{"formula": "RhPdAs", "sg": "P4/nmm", "case": "-0.8% uniaxial strain along [100]", "xc": "PET-OMat-S (machine-learned potential)", "E(ε) − E(0) [meV per atom]": 0.384, "uniaxial stress (tension positive) [GPa]": -0.903}
{"formula": "Sn3GeTe4", "sg": "P2/c", "case": "+3% uniaxial strain along [001], other dimensions held", "xc": "DFT (PBEsol)", "E(ε) − E(0) [meV per atom]": 6.173, "uniaxial stress (tension positive) [GPa]": 2.368}
{"formula": "Mn3Co4Pt", "sg": "P-4m2, no. 115", "case": "sheared by +4.5% between the [100] and [001] axes", "xc": "SevenNet-0 (machine-learned potential)", "E(ε) − E(0) [meV per atom]": 4.992, "shear component of the stress tensor [GPa]": 3.161}
{"formula": "Rb2Pt3S4", "sg": "Fmmm, no. 69", "case": "-3% (001) biaxial strain", "xc": "MACE-MPA-0 (machine-learned potential)", "remark": "doubtful: it relaxed to a cell whose proportions differ from the given one's by over 8%", "E(ε) − E(0) [meV per atom]": 14.29, "average in-plane stress (σ_xx + σ_yy)/2 (tensile > 0) [GPa]": -3.120}
{"formula": "W3MoCu2Al10", "sg": "P4/mmm, no. 123", "case": "(001) in-plane biaxial strain of +1%, no out-of-plane cell relaxation", "xc": "DFT (r2SCAN)", "E(ε) − E(0) [meV per atom]": 3.648, "average in-plane stress (σ_xx + σ_yy)/2 (tensile > 0) [GPa]": 4.053}
{"formula": "Ta2TiSi3C6", "sg": "P3m1, no. 156", "case": "(11-20) in-plane biaxial strain of +3%, no out-of-plane cell relaxation", "xc": "DFT (r2SCAN)", "E(ε) − E(0) [meV per atom]": 31.74, "average in-plane stress (σ_xx + σ_yy)/2 (tensile > 0) [GPa]": 13.26}
{"formula": "AgCNSe", "sg": "Pnnm, no. 58", "case": "-2.4% (010) biaxial strain", "xc": "SevenNet-l3i5 (machine-learned potential)", "E(ε) − E(0) [meV per atom]": 1.773, "average in-plane stress (σ_xx + σ_yy)/2 (tensile > 0) [GPa]": -0.505}
{"formula": "VMo2NbO8", "sg": "P2/m, no. 10", "case": "+1% (100) biaxial strain", "xc": "PET-MAD-S 1.6 (machine-learned potential)", "E(ε) − E(0) [meV per atom]": 1.661, "average in-plane stress (σ_xx + σ_yy)/2 (tensile > 0) [GPa]": 2.450}
{"formula": "Zr4Rh4SbAs3", "sg": "P-43m, no. 215", "case": "under uniaxial strain of -0.75% in the [001] direction", "xc": "PET-OMAD-S (machine-learned potential)", "E(ε) − E(0) [meV per atom]": 0.404, "uniaxial stress (tension positive) [GPa]": -0.934}
{"formula": "Sc5GeSeS4", "sg": "C2/m, no. 12", "case": "+1.2% (010) biaxial strain", "xc": "MACE-MPA-0 (machine-learned potential)", "E(ε) − E(0) [meV per atom]": 2.879, "average in-plane stress (σ_xx + σ_yy)/2 (tensile > 0) [GPa]": 1.841}
{"formula": "MgLa3Ru", "sg": "Pm-3m, no. 221", "case": "(001) in-plane biaxial strain of +1%, no out-of-plane cell relaxation", "xc": "PET-MAD-S 1.6 (machine-learned potential)", "E(ε) − E(0) [meV per atom]": 1.914, "average in-plane stress (σ_xx + σ_yy)/2 (tensile > 0) [GPa]": 0.886}
{"formula": "β-HgS", "case": "(001) in-plane biaxial strain of +1.5%, no out-of-plane cell relaxation", "xc": "hybrid DFT (HSE06)", "remark": "doubtful: the k-mesh, or the interpolation on it, may be too coarse", "E(ε) − E(0) [meV per atom]": 5.022, "average in-plane stress (σ_xx + σ_yy)/2 (tensile > 0) [GPa]": 1.866}
{"formula": "MnCo7", "sg": "Fm-3m", "case": "+2% biaxial strain in the (001) plane, other dimensions held", "xc": "SevenNet-l3i5 (machine-learned potential)", "E(ε) − E(0) [meV per atom]": 6.701, "average in-plane stress (σ_xx + σ_yy)/2 (tensile > 0) [GPa]": 4.679}
{"formula": "ZrSnSi2O8", "sg": "I-4, no. 82", "case": "+1.5% (001) biaxial strain", "xc": "rigid-ion Morse (force field)", "E(ε) − E(0) [meV per atom]": 7.493, "average in-plane stress (σ_xx + σ_yy)/2 (tensile > 0) [GPa]": 7.787}
{"formula": "HfCuIr2Co2Al2", "sg": "P-4m2", "case": "+1.5% biaxial strain in the (001) plane", "xc": "PET-OMAD-S (machine-learned potential)", "E(ε) − E(0) [meV per atom]": 3.675, "average in-plane stress (σ_xx + σ_yy)/2 (tensile > 0) [GPa]": 3.083}
{"formula": "eta-AuSn4", "sg": "Ccce", "case": "+3.6% shear strain between [001] and [100]", "xc": "SevenNet-l3i5 (machine-learned potential)", "E(ε) − E(0) [meV per atom]": 0.837, "shear component of the stress tensor [GPa]": 0.280}
{"formula": "Zr2Ti4GeAs2", "sg": "Amm2, no. 38", "case": "+1% (001) biaxial strain", "xc": "DFT (PBEsol)", "E(ε) − E(0) [meV per atom]": 1.615, "average in-plane stress (σ_xx + σ_yy)/2 (tensile > 0) [GPa]": 2.068}
{"formula": "Y2C3N6", "sg": "R-3c, no. 167", "case": "+3.6% (0001) biaxial strain", "xc": "DFT (PBEsol)", "E(ε) − E(0) [meV per atom]": 11.42, "average in-plane stress (σ_xx + σ_yy)/2 (tensile > 0) [GPa]": 3.281}
{"formula": "Nb", "sg": "Im-3m, no. 229", "case": "sheared by +3.6% between the [110] and [001] axes", "xc": "EAM (force field)", "E(ε) − E(0) [meV per atom]": 2.350, "shear component of the stress tensor [GPa]": 1.151}
{"formula": "LaPtPdIn2", "sg": "P4/nmm", "case": "+1.5% shear strain between [110] and [001]", "xc": "SevenNet-l3i5 (machine-learned potential)", "E(ε) − E(0) [meV per atom]": 0.154, "shear component of the stress tensor [GPa]": 0.147}
{"formula": "SiO2", "sg": "P21", "case": "+3% shear strain between [100] and [010]", "xc": "PET-MAD-S 1.6 (machine-learned potential)", "E(ε) − E(0) [meV per atom]": 1.151, "shear component of the stress tensor [GPa]": 0.815}
{"formula": "C3S2", "sg": "Cmce, no. 64", "case": "sheared by +3% between the [100] and [010] axes", "xc": "r2SCAN+D3(BJ)", "E(ε) − E(0) [meV per atom]": 0.178, "shear component of the stress tensor [GPa]": 0.091}
{"formula": "Zr2Co2Li", "sg": "Immm", "case": "-1% uniaxial strain along [010]", "xc": "MS2", "E(ε) − E(0) [meV per atom]": 0.699, "uniaxial stress (tension positive) [GPa]": -1.333}
{"formula": "V6RuCo", "sg": "Pm-3, no. 200", "case": "under uniaxial strain of +1% in the [001] direction", "xc": "PET-OMat-S (machine-learned potential)", "E(ε) − E(0) [meV per atom]": 1.242, "uniaxial stress (tension positive) [GPa]": 3.031}